Calculated properties

HSE06 hybrid DFT predicts that a Ga-site vacancy close to the HfO2/GaAs(110) interface (depth 7.1 Å in GaAs from interface 2, the lower (110) GaAs face in contact with HfO2, bonded to 4 As) (remark: one site in one model; a metastable level; this method missed its lab check) has a vertical charge transition level above the GaAs VBM (charge -1 → -2) of 0.64 eV, a reorganisation energy released in charge state -2 after vertical charge transition from -1 of 0.29 eV, a vertical charge transition level above the GaAs VBM (charge -2 → -1) of 0.15 eV, a reorganisation energy released in charge state -1 after vertical charge transition from -2 of 0.20 eV and a ΔQ between the relaxed geometries of charge states -1 and -2 of 3.7 amu^½ Å.